DFT results

According to MS1, K4AuCuAsP in Cm has a calculated band gap E_g of 1.27 eV. At the DFT-r2SCAN level, the (100) surface of La2TaN3O in Immm (5.9 Å film) shows an electron affinity (EA) of 1.86 eV. According to DFT-r2SCAN, neutral Al_Co (next to 7 Al and 1 Ti) in TiCo₆Al₅ in Cmmm (periodic cell with 36 atoms) has a spin polarization around the Fermi energy of 36.71 %, a net spin magnetisation per cell of 6.98 Bohr magnetons and a largest on-site spin moment of 0.669 Bohr magnetons. At the DFT (LDA) level, the (110) facet of L21 TiFe₂Ga (4.1-Å-thick slab) shows an E_vac − E_F of 4.47 eV.